Computed values

HSE06+D3(BJ) gives interstitial H near the interface of h-BN on monolayer WSe2 (0.5 Å into monolayer WSe2 from interface 2, bonded to 1 N in charge state +1 and to 1 B in charge state -1) (remark: one site in one model; includes a wider rearrangement of the stack; not converged with the cell's size; this method missed its lab check) an ε(+1/-1) − E_VBM (monolayer WSe2) of 1.28 eV, an E_C − ε(+1/-1) for monolayer WSe2 of 0.47 eV, a transition level above valence band of h-BN (+1/-1) of 2.78 eV and a transition level below conduction band of h-BN (+1/-1) of 2.75 eV.